DFT results

Q: What does r²SCAN give for orthorhombic KLiO (Pnma)?
A: The minimum lithium–oxygen bond distance d_min is 1.86 angstrom and the minimum potassium–oxygen bond distance d_min is 2.75 angstrom.

Task: estimate the r²SCAN result for tetragonal Y2Au4Zn3Al (P-4m2).
Answer: minimum gold–zinc bond distance d_min 2.48 angstrom, minimum gold–aluminum bond distance d_min 2.58 angstrom and minimum yttrium–gold bond distance d_min 3.20 angstrom

Q: What does r²SCAN give for orthorhombic Ag5Zn2Sn (Immm)?
A: The minimum silver–zinc bond distance d_min is 2.64 angstrom and the shortest Sn–Sn bond length is 2.99 angstrom.

Task: estimate the r²SCAN result for monoclinic YAu2(SO4)4 (C2/m).
Answer: minimum sulfur–oxygen bond distance d_min 1.45 angstrom, minimum gold–oxygen bond distance d_min 2.00 angstrom and minimum yttrium–oxygen bond distance d_min 2.38 angstrom

Q: What does r²SCAN give for Ti2FeNiRh2Al2 (P-4m2)?
A: The minimum titanium–iron bond distance d_min is 2.57 angstrom, the minimum titanium–rhodium bond distance d_min is 2.57 angstrom, the minimum nickel–aluminum bond distance d_min is 2.58 angstrom and the minimum rhodium–aluminum bond distance d_min is 2.58 angstrom.

Q: What does r2SCAN+rVV10 give for BaBiSb (P21/m)?
A: The shortest Sb–Sb bond length is 2.94 angstrom, the shortest Bi–Bi bond length is 3.06 angstrom and the minimum barium–antimony bond distance d_min is 3.56 angstrom.

Q: What does r²SCAN give for trigonal LiRaCuF6 (P312)?
A: The minimum copper–fluorine bond distance d_min is 1.89 angstrom, the minimum lithium–fluorine bond distance d_min is 2.03 angstrom and the minimum radium–fluorine bond distance d_min is 2.67 angstrom.

Q: What does r²SCAN give for monoclinic Ba3Mg7Ag4 (C2/m)?
A: The minimum magnesium–silver bond distance d_min is 2.82 angstrom and the minimum barium–silver bond distance d_min is 3.42 angstrom.

Task: estimate the r2SCAN+U result for triclinic YNiF6 (P-1).
Answer: minimum nickel–fluorine bond distance d_min 1.78 angstrom and minimum yttrium–fluorine bond distance d_min 2.16 angstrom

Task: estimate the r²SCAN result for orthorhombic Y4GaS2 (Cmcm).
Answer: minimum yttrium–sulfur bond distance d_min 2.69 angstrom and minimum yttrium–gallium bond distance d_min 2.94 angstrom

Q: What does r²SCAN give for orthorhombic Nb2Pd3Se8 (Pbam)?
A: The minimum palladium–selenium bond distance d_min is 2.44 angstrom and the minimum niobium–selenium bond distance d_min is 2.56 angstrom.

Q: What does r2SCAN+rVV10 give for monoclinic C7H5FO2 (P2_1/c)?
A: The minimum hydrogen–oxygen bond distance d_min is 1.02 angstrom, the minimum carbon–hydrogen bond distance d_min is 1.08 angstrom, the minimum carbon–oxygen bond distance d_min is 1.23 angstrom, the minimum carbon–fluorine bond distance d_min is 1.35 angstrom and the shortest C–C bond length is 1.38 angstrom.

Task: estimate the r²SCAN result for triclinic RhNb3S6 (P-1).
Answer: minimum rhodium–sulfur bond distance d_min 2.38 angstrom and minimum niobium–sulfur bond distance d_min 2.41 angstrom

Q: What does r2SCAN+rVV10 give for tetragonal AgPS3 (P4_2/mnm)?
A: The minimum phosphorus–sulfur bond distance d_min is 2.01 angstrom and the minimum silver–sulfur bond distance d_min is 2.53 angstrom.

Task: estimate the r²SCAN result for Sr2AlS8O28 (P21/c).
Answer: minimum sulfur–oxygen bond distance d_min 1.43 angstrom, minimum aluminum–oxygen bond distance d_min 1.88 angstrom and minimum strontium–oxygen bond distance d_min 2.51 angstrom

Q: What does r²SCAN give for SrLu2O4 (Pnma)?
A: The minimum lutetium–oxygen bond distance d_min is 2.18 angstrom and the minimum strontium–oxygen bond distance d_min is 2.57 angstrom.

Task: estimate the r²SCAN result for Cs2Au2Tl (C2/c).
Answer: shortest Au–Au bond length 2.90 angstrom, minimum gold–thallium bond distance d_min 2.96 angstrom and minimum cesium–gold bond distance d_min 3.58 angstrom

Task: estimate the r2SCAN+rVV10 result for monoclinic Ca2PbBr6 (C2/m).
Answer: minimum calcium–bromine bond distance d_min 2.89 angstrom and minimum lead–bromine bond distance d_min 3.02 angstrom

Task: estimate the r²SCAN result for tetragonal ScRh4ZnAl2 (P4/mmm).
Answer: minimum rhodium–aluminum bond distance d_min 2.60 angstrom, minimum rhodium–zinc bond distance d_min 2.60 angstrom and minimum scandium–rhodium bond distance d_min 2.66 angstrom

Q: What does r²SCAN give for La5Ni (Cm)?
A: The minimum lanthanum–nickel bond distance d_min is 2.88 angstrom and the shortest La–La bond length is 3.61 angstrom.

Task: estimate the r²SCAN result for orthorhombic Ti2VB4 (Immm).
Answer: shortest B–B bond length 1.73 angstrom, minimum titanium–boron bond distance d_min 2.29 angstrom and minimum vanadium–boron bond distance d_min 2.35 angstrom

Task: estimate the r²SCAN result for rhombohedral BaCaMg2Ag4 (R-3m).
Answer: minimum magnesium–silver bond distance d_min 2.80 angstrom, minimum calcium–silver bond distance d_min 2.97 angstrom and minimum barium–silver bond distance d_min 3.40 angstrom

Task: estimate the r2SCAN+rVV10 result for tetragonal K5HBr4 (I4/mmm).
Answer: minimum potassium–hydrogen bond distance d_min 2.96 angstrom and minimum potassium–bromine bond distance d_min 3.15 angstrom

Task: estimate the r2SCAN+rVV10 result for orthorhombic BaUS3 (Imma).
Answer: minimum uranium–sulfur bond distance d_min 2.68 angstrom and minimum barium–sulfur bond distance d_min 3.14 angstrom

Task: estimate the r²SCAN result for monoclinic Sc3Pt4Al7 (C2/m).
Answer: minimum platinum–aluminum bond distance d_min 2.51 angstrom and minimum scandium–platinum bond distance d_min 2.86 angstrom

Q: What does r2SCAN+rVV10 give for rhombohedral CsNpBr6 (R-3m)?
A: The minimum neptunium–bromine bond distance d_min is 2.68 angstrom and the minimum cesium–bromine bond distance d_min is 3.83 angstrom.

Task: estimate the r2SCAN+U result for orthorhombic FeWO4 (Cmmm).
Answer: minimum tungsten–oxygen bond distance d_min 1.90 angstrom and minimum iron–oxygen bond distance d_min 2.00 angstrom

Q: What does r²SCAN give for orthorhombic V3CrMn (Cmcm)?
A: The minimum vanadium–chromium bond distance d_min is 2.51 angstrom and the minimum vanadium–manganese bond distance d_min is 2.52 angstrom.

Q: What does r²SCAN give for orthorhombic V6Mn5Ga (Immm)?
A: The minimum vanadium–manganese bond distance d_min is 2.57 angstrom and the minimum vanadium–gallium bond distance d_min is 2.63 angstrom.

Q: What does r²SCAN give for hexagonal Hf3Ir2PdAl3 (P-62m)?
A: The minimum palladium–aluminum bond distance d_min is 2.55 angstrom, the minimum iridium–aluminum bond distance d_min is 2.71 angstrom and the minimum hafnium–iridium bond distance d_min is 2.78 angstrom.

Task: estimate the r²SCAN result for tetragonal Ac2Mn2O3Se2 (I4/mmm).
Answer: minimum manganese–oxygen bond distance d_min 2.09 angstrom, minimum actinium–oxygen bond distance d_min 2.46 angstrom and minimum manganese–selenium bond distance d_min 2.80 angstrom

Task: estimate the r²SCAN result for monoclinic Y6GeSe5 (C2/m).
Answer: minimum yttrium–germanium bond distance d_min 2.81 angstrom and minimum yttrium–selenium bond distance d_min 2.89 angstrom